Simulation summary

When SnAg2F6 (space group P-31m, No. 162) is calculated with PET-MAD-S 1.6 (machine-learned potential) (remark: without LO-TO splitting), the highest optical phonon frequency at Γ is 555 1/cm. We ran PET-MAD-S 1.6 (machine-learned potential) on Al2CdZn2 (space group I4/mmm, No. 139) and found that its atomic volume is 18 Å³ per atom. When ThCr2Si2-type Co2LaP2 (space group I4/mmm, No. 139) (P = 6 GPa) is calculated with optB88-vdW, the theoretical band gap is 0.0 eV. Experiment gives Co2LaP2 (I4/mmm) at ambient pressure a band gap of 0 eV (a metal, no gap). When AlIn3Sb2As2 (space group Pmm2, No. 25) is calculated with HSE06, the theoretical band gap is 0.5 eV. When ZrPdAgSn (space group F-43m) is calculated with PET-MAD-S 1.6 (machine-learned potential), the atomic volume is 19 Å³ per atom. When W3Ti (space group Fm-3m, No. 225) is calculated with HSE06, the theoretical band gap is 0.0 eV. When NbCaBa2O6 (space group C2/m, No. 12) (-1.5% strain applied along the [100] axis) is calculated with r²SCAN, the unit cell dimension a is 10.25 Å, the lattice parameter b is 6.012 Å, the lattice parameter c is 6.024 Å, the ρ is 5.479 g/cc, the average nearest-neighbor distance is 2.165 Å and the d_min(Nb–first shell) is 1.982 Å. When MoBr6 (space group P-31m, No. 162) is calculated with r²SCAN+D3(BJ) (remark: without LO-TO splitting), the highest optical phonon frequency at Γ is 233 1/cm. We ran OFR2 on Ba3LaN4 (space group I4/mmm) and found that its DOS within ~0.2 eV of EF is 0.408 states/eV per atom. We ran HSE06 on L21 SnFe2Ti (remark: without LO-TO splitting) and found that its highest optical phonon frequency at Γ is 294 1/cm. We ran r²SCAN on AlGaInN3 (space group P3m1, No. 156) (P = 2.5 GPa) and found that its atomic volume is 12 Å³ per atom. We ran BLYP+D3(BJ) on Zn3S2Se (space group I-4m2) and found that its theoretical direct band gap is 1.882 eV.